Calculated properties

When CdHg2Zn2Te5 in Imm2 is calculated with PET-OMAD-S (machine-learned potential), the minimum optical phonon frequency ω_min at the Γ point (imaginary modes negative) is 16.44 1/cm, the lattice thermal conductivity (κxx + κyy + κzz)/3 at room temperature is 1.042 W/m·K and the orientation-averaged phonon thermal conductivity at room temperature for isotopically pure material is 1.054 W/m·K.
When Ti2FeH2 in I4/mmm is calculated with SevenNet-l3i5 (machine-learned potential), the minimum optical phonon frequency ω_min at the Γ point (imaginary modes negative) is 132.6 1/cm.